Computed values

Formula	Space group	Case	Functional	Remark	CBM effective mass [mₑ]
ZrGeSi2O8	C2/m	ε_biax = +2.4% in the (001) plane	PBEsol	doubtful	0.93
WSSe	Cm	ε_biax = -0.8% in the (100) plane	GFN1-xTB (tight binding)	doubtful	0.61
LiBiTeO6	Imma	ε_biax = +0.5% in the (001) plane	PBEsol	doubtful: the gap is so narrow that the bands may be inverted	0.38
ordered CsAuI1.5Cl1.5	Fmm2	uniaxial [001] strain of -3.6%	PBE	-	0.21
ordered MgSe0.4Te0.6	Cm	-	r2SCAN+D4	-	0.21
SrZrO2Te	P4/mmm	-	r2SCAN+D3(BJ)	-	0.39
WMoO6	P21	-2.25% uniaxial strain along [010]	SCAN	doubtful	0.66
Mg2CdZn3Se6	P3m1	+1% biaxial strain in the (11-20) plane	mBJ	-	0.23
ordered Hf0.5Zr0.5O2	I4_1/a	ε_biax = +1% in the (001) plane	r²SCAN	-	0.88
Mg2SnSiN4	I-4	+2% biaxial strain in the (001) plane	PBE+D3	-	0.26
Ag2CO3	C2/m	pressurized to 2.5 GPa	r²SCAN	-	0.49
Pb3Zn3TeS2Se3	P31m	-	GLLB-SC	-	0.53